InH<sub>2</sub>Cl + SiH<sub>4</sub> → InH<sub>3</sub> + SiH<sub>3</sub>Cl (gas-phase ligand exchange) by ωB97X-D3(BJ) => length of the newly formed In–H bond in the first product 1.72 Å, In-H Mayer BO (bond formed, product 1) 0.96, charge on In in the first product from Hirshfeld population analysis 0.45 e, length of the newly formed Si–Cl bond in the second product 2.05 Å, Mayer bond order of the new Si-Cl bond in the second product 1.13, partial atomic charge of silicon in the second product (Hirshfeld method) 0.34 e